crystal & case & functional & remark & result \\
\hline
cubic Y2O3 & Sn-on-Y substitution, Y site with 6 O ligands, mean bond length 2.28 Å, net spin moment 0 μB when the charge is +1 and 1 μB when it is 0 & DFT (r2SCAN) & one charge is never the lowest (negative U); such energies were too low in their lab check & vertical defect-to-conduction-band transition energy, initial charge 0 2.37 eV \\
β-Ga2O3 & C-vacancy pair (C_O–V_O), 4-fold Ga-coordinated O site (mean distance 2.01 Å) and 3-fold Ga-coordinated O site (mean distance 1.87 Å), total magnetic moment 1 μB for q = +3 and 0 μB for q = +2 & DFT (r2SCAN) & one charge is never the lowest (negative U); the pair isn't bound at some charges; the host also self-traps holes; such energies were too low in their lab check & Franck-Condon photoionization energy for hole release from charge +3 1.55 eV \\